MgAl2Ti3O10 (Cm) by DFT-r2SCAN → εs 17.6
Be2SiO4 (I-4, tetragonal) by DFT-r2SCAN → density ρ 3.06 g/cc, E_compound − E_competing phases 109 meV atom⁻¹, cohesion energy 6.26 eV/atom; vs observed: Be2SiO4 (phenacite, R-3): density = 3 g/cm³
HfZnGa2 (P4/mmm, tetragonal), (111) surface plane by DFT-PBEsol → electron work function 4.51 eV
Rb6O (Cmmm, orthorhombic) by optB86b-vdW → density ρ 2.07 g/cc, E_compound − E_competing phases 28 meV atom⁻¹, DOS at the Fermi level 0.59 per eV per atom